Computed values

tetragonal Ru2MnMoTa2 (I4mm, No. 107)
functional: r2SCAN+rVV10
average DOS within approximately ±0.4 eV of the Fermi level: 0.732 states/eV per atom